DFT results

r²SCAN+rVV10 shifted to the HSE06 gap gives C₁₇H₁₃BrO₂Se (space group P1̄) a RI (long-wavelength limit) of 1.90, a high-frequency dielectric constant of 3.60, a 589 nm refractive index of 1.97, a long-wavelength Δn of 0.272, a birefringence Δn at 589 nm of 0.315 and an Abbe number of 17.

r²SCAN+rVV10 shifted to the HSE06 gap predicts that RbNd₂CuSeS₃ (space group Cmcm) has a RI (long-wavelength limit) of 2.44, a high-frequency dielectric constant of 5.94, a 589 nm refractive index of 2.62, a long-wavelength Δn of 0.168, a birefringence Δn at 589 nm of 0.259 and a direct absorption edge (α = 1 μm⁻¹) of 1.95 eV.

r²SCAN+rVV10 shifted to the HSE06 gap gives C₁₉H₁₆BrOP (space group P2₁) a RI (long-wavelength limit) of 1.81, a high-frequency dielectric constant of 3.28, a 589 nm refractive index of 1.87, a long-wavelength Δn of 0.109, a birefringence Δn at 589 nm of 0.125 and an Abbe number of 19.

r²SCAN shifted to the HSE06 gap predicts that Co2Ge3Se3 (space group R-3) has a RI (long-wavelength limit) of 3.92, a high-frequency dielectric constant of 15.4, a 589 nm refractive index of 5.07, a long-wavelength Δn of 0.008, a birefringence Δn at 589 nm of 0.023 and a direct absorption edge (α = 1 μm⁻¹) of 1.35 eV.

r²SCAN+rVV10 shifted to the HSE06 gap gives C₁₆H₁₀O₆ (space group P2₁/c) a RI (long-wavelength limit) of 1.78, a high-frequency dielectric constant of 3.18, a 589 nm refractive index of 1.83, a long-wavelength Δn of 0.344, a birefringence Δn at 589 nm of 0.382 and an Abbe number of 22.

r²SCAN shifted to the HSE06 gap gives Ti₂NiPdGe₂ (space group Pm) a RI (long-wavelength limit) of 4.46, a high-frequency dielectric constant of 19.9, a 589 nm refractive index of 5.65, a long-wavelength Δn of 0.073, a birefringence Δn at 589 nm of 0.477 and a direct absorption edge (α = 1 μm⁻¹) of 1.37 eV.

r²SCAN shifted to the HSE06 gap gives CaGdCuSeS₂ (space group Cmcm) a RI (long-wavelength limit) of 2.51, a high-frequency dielectric constant of 6.29, a 589 nm refractive index of 2.70, a long-wavelength Δn of 0.079, a birefringence Δn at 589 nm of 0.095 and a direct absorption edge (α = 1 μm⁻¹) of 2.62 eV.

r²SCAN shifted to the HSE06 gap gives LiYBe2H8 (space group P-3m1) a RI (long-wavelength limit) of 1.90, a high-frequency dielectric constant of 3.62, a 589 nm refractive index of 1.96, a long-wavelength Δn of 0.075, a birefringence Δn at 589 nm of 0.101 and an Abbe number of 20.

r²SCAN+U+rVV10 shifted to the HSE06 gap gives RbTlNiCl₆ (space group P312) a RI (long-wavelength limit) of 1.79, a high-frequency dielectric constant of 3.21, a 589 nm refractive index of 1.84, a long-wavelength Δn of 0.048, a birefringence Δn at 589 nm of 0.060 and an Abbe number of 21.

r²SCAN+rVV10 shifted to the HSE06 gap predicts that K3PmY2Te6 (space group C2/m) has a RI (long-wavelength limit) of 2.48, a high-frequency dielectric constant of 6.16, a 589 nm refractive index of 2.78, a long-wavelength Δn of 0.167, a birefringence Δn at 589 nm of 0.299 and a direct absorption edge (α = 1 μm⁻¹) of 2.85 eV.

r²SCAN+rVV10 shifted to the HSE06 gap gives SeS (selenium monosulfide) (space group C2) a RI (long-wavelength limit) of 2.63, a high-frequency dielectric constant of 6.92, a 589 nm refractive index of 3.00, a long-wavelength Δn of 0.440, a birefringence Δn at 589 nm of 0.712 and a direct absorption edge (α = 1 μm⁻¹) of 2.48 eV.

r²SCAN+rVV10 shifted to the HSE06 gap predicts that Cs₂EuMgSb₂ (space group P4̄m2) has a RI (long-wavelength limit) of 2.50, a high-frequency dielectric constant of 6.24, a 589 nm refractive index of 2.90, a long-wavelength Δn of 0.063, a birefringence Δn at 589 nm of 0.190 and a direct absorption edge (α = 1 μm⁻¹) of 1.69 eV.